Calculated properties

Within DFT-r2SCAN, N1 Zn3 Zr3 (No. 227) is found to have a mean Zr on-site force constant of 168 N/m, a mean Zn on-site force constant of 97 N/m and a mean N on-site force constant of 184 N/m.
Br9 Cs3 Y2 (No. 167) was studied in r2SCAN+rVV10 and r2SCAN, where its position of the strongest infrared absorption band equals 221 1/cm, its absolute infrared intensity of the most intense band equals 638 km/mol, its summed IR intensity ΣI_IR equals 1332 km/mol and its highest polar longitudinal optical phonon frequency equals 245 1/cm.
Within r2SCAN+rVV10, MgSeO3·6H2O (R3) is found to have an isochoric specific heat capacity (298 K) of 1.07 J g⁻¹ K⁻¹.
NbBr4 (C2/m) (at 300 K) was studied in r2SCAN+rVV10, where its wavenumber below which vibrational modes carry 50% of the heat current equals 37 1/cm and its wavenumber below which vibrational modes carry 90% of the heat current equals 141 1/cm.
fluorite-type BaF2 was studied in DFT-HSE06, where its optical permittivity ε_opt equals 2.20, its optical refractive index equals 1.48, its optical birefringence equals 0.000, its normal-incidence reflectivity from ε_∞ equals 0.038 and its electronic contribution to the polarizability equals 4.06 Å³ per formula unit. In experiments on it, the electronic permittivity is 2.16 and the refractive index is 1.5 (rounded value).
Within r2SCAN+SOC, mobile electrons in Ca2 O12 Si4 Zr1 (No. 11) is found to have a S (600 K, doping 1e+18 cm⁻³) of -735 μV/K, a S (600 K, doping 1e+19 cm⁻³) of -537 μV/K, a S (600 K, doping 1e+20 cm⁻³) of -341 μV/K and a S (600 K, doping 1e+21 cm⁻³) of -156 μV/K.
Bi4V2O11 (P-1) was studied in DFT-r2SCAN, where its calculated min. direct gap (incl. SOC) equals 2.39 eV.
Within DFT-r2SCAN, KNdGeS4 (P21) is found to have an index of refraction (polarization at polar angle 3° from z, azimuth 0° from x) of 1.962, a refractive index for light polarized along the b axis of 2.192 and an index of refraction (polarization at polar angle 87° from z, azimuth 180° from x) of 2.248.